Computed values

Crystal; Space group; Functional; E_form [eV/atom]
MgZnSeS; R3m; hybrid DFT (HSE06); -1.21